Simulation summary

Within DLPNO-CCSD(T)/CBS//B3LYP-D4 plus ωB97M-V/SMD solvation, Al–N bond cleavage in [Al(OH)3–NH2]⁻ (a cluster model of AlN in alkaline solution) by aqueous OH⁻ (with 3 extra water molecules treated explicitly, 1 mol L⁻¹ etchant, via hydrolysis) (remark: this method missed its lab check; continuum solvation is poor at so high a charge; includes the metal's uptake of water; the metal may hold too few waters) is found to have a Gibbs energy of the reactant complex relative to the separated reactants (25 °C) of -7.4 kJ/mol, a Gibbs energy of the transition state relative to the separated reactants (Al-N breaks, 25 °C) of -0.3 kJ/mol and a Gibbs energy of the product complex relative to the separated reactants (25 °C) of -24.3 kJ/mol.

Within scalar-relativistic r2SCAN, the aluminum–silver neutral-atom pair in isolation (lowest unrestricted SCF solution located) is found to have an expectation value of S² (0.2 Å apart) of 0.00, an expectation value of S² (0.25 Å apart) of 0.00, an expectation value of S² (0.3 Å apart) of 0.00, an expectation value of S² (0.35 Å apart) of 2.01, an expectation value of S² (0.4 Å apart) of 2.01 and an expectation value of S² (0.45 Å apart) of 2.01.

Within HSE06, a substitutional cadmium atom in diamond (C) (each chemical potential set to the energy per atom of the pure element) (remark: not converged with the cell's size; not checked against measurements) is found to have a formation energy with Fermi level at valence band top (charge -2) of 22.02 eV.

Bis(diethylamino)silane adsorbed on a full inhibitor layer of aniline (bound by aniline → C6H6N* + ½ H2; 2.0 per nm²), less one molecule per cell, on bare W(110) (1.48 nm² cell, gas at 10 Pa) was studied in transition-state theory on optB88-vdW//r2SCAN+rVV10 (remark: not checked against measurements; with estimated vibrations), where its log10 of the equilibrium fractional coverage by the intact molecule, ignoring reactions (250 °C) equals 0.0.

Within r2SCAN ΔSCF on r2SCAN+rVV10 geometries, a surface Cu atom (bonded to 9 Cu, and to C and Cr of the adsorbate; level with the adsorbate-free surface's top heavy atom; one of 2 alike) beside reacted Cr(CO)6 (split into C5CrO5 (on Cu) and CO (on Cu)) on bare Cu(111) surface (areal coverage of 1.14 per square nanometer) (remark: its lab check passed, but had no case like this; other products may be lower) is found to have a core-level Cu 2p3/2 binding energy (from the Fermi level, calibrated to one measured line) of 932.78 eV, a core-level Cu 2p3/2 binding-energy shift (relative to the substrate's own line) of -0.03 eV, an initial-state part of the Cu 2p3/2 shift (relative to the substrate's own line) of -0.04 eV and a final-state (screening) part of the Cu 2p3/2 shift (relative to the substrate's own line) of 0.01 eV.

the aqueous cleavage of the Si-N bond of SiF3-NHSiH3 (a cluster model of silicon nitride) by H2SO4 (3 further explicit waters, etchant at 1 mol/L, its parts already together, associative path) was studied in ωB97M-V/C-PCM//B3LYP-D4 (remark: this method missed its lab check; no saddle was found, so a constrained structure stands in for it), where its Gibbs energy of the third transition state relative to the separated reactants (Si-N breaks, 25 °C) equals 21.5 kJ/mol.

Within RPBE//rev-vdW-DF2, MoO(CH3)Cl2(a) → MoOCl2(a) + CH3(a) on the molybdenum (110) surface (remark: this method puts whole depositions too far uphill; a bond is so stretched that an adsorbate may be little more than its pieces) is found to have a reaction energy (each species adsorbed separately) of -0.31 eV.

A substitutional cobalt impurity at the gallium site in zinc-blende GaSb in F-43m was studied in r2SCAN+rVV10, where its Bader charge of the Co atom (defect charge 0) equals 0.20 e and its Bader charge of the Co atom (defect charge -1) equals 0.24 e.

WNiP (tungsten nickel phosphide) in P-62m (structure optimized with r2SCAN) was studied in r2SCAN + Boltzmann transport with a constant mean free path (remark: not checked against measurements), where its transverse orbital magnetoresistance Δρ/ρ (averaged over three axes, with field times mean free path at 100 T nm) equals 0.87 %, its transverse orbital magnetoresistance Δρ/ρ (averaged over three axes, with field times mean free path at 1000 T nm) equals 26 %, its longitudinal orbital magnetoresistance Δρ/ρ (averaged over three axes, with field times mean free path at 100 T nm) equals 0.27 % and its longitudinal orbital magnetoresistance Δρ/ρ (averaged over three axes, with field times mean free path at 1000 T nm) equals 6.5 %.

Within ωB97X-D3(BJ), gaseous MoClI (name: chloroiodomolybdenum) is found to have a Mo-Cl distance of 2.263 Å, a Mo-I distance of 2.579 Å and a Cl-Mo-I angle of 129 degrees.

Within r2SCAN+rVV10, missing O atom near the interface of amorphous HfO2 with amorphous InGa3Zn2O8 (1.0 Å into the amorphous HfO2 from interface 1, total charge 0, reaction: the O vacancy + H2 → 2 H on its cations) (remark: one path at one site in one model; the H2 is bound to the site; not checked against measurements) is found to have an energy of the transition state relative to the neutral site alone and H2 in the gas of -0.06 eV and an energy of the final state relative to the neutral site alone and H2 in the gas of -1.61 eV.

oxygen vacancy in amorphous In–Ga–O (In:Ga = 2:1) (number of atoms: 180, sample index: 3, Fermi level: CBM, reference: ½O2) was studied in HSE06 (relaxed in HSE06) (remark: a learned potential made the glass; not checked against measurements), where its lowest formation energy plus long-range migration barrier (charge +2) equals 2.51 eV.

Within DLPNO-CCSD(T)/CBS//B3LYP-D4 plus ωB97M-V/SMD solvation, the aqueous oxidation of the Si-H bond of SiH(SiH3)2-H (a cluster model of silicon) by H2O2 with F⁻ (3 further explicit waters, etchant at 1 mol/L, its parts already together, multistep oxidation) (remark: this method missed its lab check; the change with temperature is unreliable) is found to have a log10 of the Eyring rate per bond in s⁻¹ (80 °C, 1 mol/L of preassociated etchant) of -6.1.

The reaction [C3H8N]* + Hf(NMe2)4 → NMe2* + [C3H8N]Hf(NMe2)3* (Hf(NMe2)4 = tetrakis(dimethylamido)hafnium) at a full inhibitor layer of trimethylamine (bound by NMe3 → C3H8N* + ½ H2; 3.2 per nm²) on pristine Ru(0001) (1.57 nm² surface unit cell, gas-phase pressure of 10 Pa) was studied in transition-state theory on r2SCAN+rVV10 (remark: not checked against measurements; from a constrained structure, not a true saddle; the true top may be higher; with estimated vibrations), where its log10 of the prefactor of the reaction from the adsorbed state in s⁻¹ (250 °C) equals 8.6 and its log10 of the rate constant of the reaction from the adsorbed state in s⁻¹ (250 °C) equals -3.8.

Within r2SCAN, a Ga atom (with a share of the trapped electrons; neighbours O at 1.89, 1.95 and 2.02 Å; nearest metal Zn at 2.52 Å; 1.55 Å from the defect) at an O vacancy (charge 0; the missing O was bonded to 1 Ga and 3 Zn; nearest metals Zn at 1.5 Å, Ga at 1.5 Å, Zn at 2.0 Å, Zn at 2.3 Å and Zn at 3.4 Å) in a-In–Ga–Zn–O with cation ratio In:Ga:Zn = 1:3:6 (remark: not checked against measurements; a learned potential made the glass; with the core hole its sign may differ) is found to have an initial-state Ga 1s binding-energy shift (relative to its element's mean in the defect-free film) of 0.39 eV and an initial-state Ga 1s binding-energy shift (relative to the same atom without the defect) of 0.08 eV.

gaseous InCl2(Me-amd)⁻ (doublet, anion of: dichloro(N,N'-dimethylacetamidinato)indium) was studied in ωB97X-D3(BJ), where its shortest In-Cl distance (center to ligand) equals 2.455 Å, its longest In-Cl distance (center to ligand) equals 2.514 Å, its shortest In-N distance (center to ligand) equals 2.198 Å, its longest In-N distance (center to ligand) equals 2.502 Å, its Cl-In-Cl angle equals 105 degrees and its smallest Cl-In-N angle equals 93 degrees.